DFT results

A silicon atom occupying a hafnium lattice site complexed with a niobium atom occupying a hafnium lattice site in monoclinic hafnium(IV) oxide (P21/c) (spin-polarized, total moment 1 μB at charge state 0 and 2 μB at charge state -1, not the lowest-energy structure but a metastable one at charge state 0) was studied in DD-r2SCAN, where its mass-weighted displacement ΔQ between the charge states (0/-1) equals 1.49 amu^½ Å and its largest displacement of an atom between the charge states (0/-1) equals 0.11 Å.

Within r2SCAN on HSE06 geometries, an interstitial potassium atom complexed with a carbon atom occupying a silicon lattice site in quartz (silicon(IV) oxide) (P3221) (charge 0, spin 1/2, about C1 symmetry, nucleus: K with 7 O at 2.35 to 2.80 Å and 1 C at 3.04 Å, part of the defect, 3.04 Å from the atom with the most spin) is found to have a quadrupole coupling eQVzz/h of ³⁹K of -5.89 MHz and a net spin on the atom (in its Voronoi cell) of 0.004 electrons.